Calculated properties

crystal; case; method; remark; result
adsorbate-free amorphous Al2O3; reaction Ru(tmm)(CO)3 → Ru(tmm)(CO)2* + CO (Ru(tmm)(CO)3 = tricarbonyl(trimethylenemethane)ruthenium), 1.11 nm² of surface per supercell; ωB97M-V//r2SCAN+rVV10; "not checked against measurements; one patch of a glass that a learned potential made"; "reaction energy before product desorption, relative to the separated reactants -0.21 eV; reaction energy between isolated reactants and isolated products -0.04 eV; desorption energy of the gaseous by-product 0.17 eV"
a-HfO2 slab with 6.7 surface OH per nm²; "reaction [C2H3O2]* + HfCpCl3 → Cl* + [C2H3O2]Hf(C5H5)Cl2* (HfCpCl3 = trichloro(cyclopentadienyl)hafnium) at a full inhibitor layer of acetic acid (bound by AcOH + OH* → C2H3O2* + H2O; 6.7 per nm²), less one molecule per cell,, 1.19 nm² of surface per supercell"; r2SCAN+rVV10; "not checked against measurements; one patch of a glass that a learned potential made; other bonds change too"; reaction energy before product desorption, relative to the separated reactants -0.29 eV